MoO2(acac)2 adsorbed on Mo(110) precovered with 14.3 Al per nm², 1.75 nm² cell, acac: acetylacetonate; rev-vdW-DF2; nearest surface Al distance from adsorbate Mo 2.68 angstrom; nearest surface Al distance from adsorbate C 2.06 angstrom; nearest surface Al distance from adsorbate O 1.78 angstrom; d_max(C-C) within the adsorbate 1.54 angstrom; maximum Mo–O bond distance in the adsorbate 2.25 angstrom; maximum C–O bond distance in the adsorbate 1.52 angstrom